a-HfO₂ (6.7 OH/nm²), reaction O-H* + Hf(MeCp)2Me2 → O-Hf(MeCp)Me2* + MeCpH (Hf(MeCp)2Me2 = dimethylbis(methylcyclopentadienyl)hafnium) at a full inhibitor layer of (dimethylamino)trimethylsilane (bound by SiMe3(NMe2) + H* → SiC3H9* + C2H7N; 2.5 per nm²), less one molecule per cell,, 1.19 nm² supercell, gas pressure 10 Pa by transition-state theory on r2SCAN+rVV10 (remark: not checked against measurements; one patch of a glass that a learned potential made; with estimated vibrations) -> lg(r_net / s⁻¹) per site, competing pathways excluded, T = 150 °C -21.8, lg(r_net / s⁻¹) per site, competing pathways excluded, T = 250 °C -18.1, lg(r_net / s⁻¹) per site, competing pathways excluded, T = 350 °C -15.6